VSi2C3 (P3m1)
functional: rev-vdW-DF2+SOC
N(E) within ~0.2 eV of E_F: 0.412 states/eV per atom
largest local magnetic moment (spin contribution): 0.457 Bohr magnetons
maximum absolute site-resolved orbital moment m_orb: 0.008 Bohr magnetons

YGa3N4 (Pmm2)
functional: DFT-r2SCAN
density ρ: 5.720 g cm⁻³
⟨d_NN⟩: 1.988 Å
lattice parameter along the a axis: 3.313 Å
unit-cell parameter b: 6.786 Å
c-axis length: 4.573 Å
Y-site bond length averaged over the 4 nearest neighbours: 2.218 Å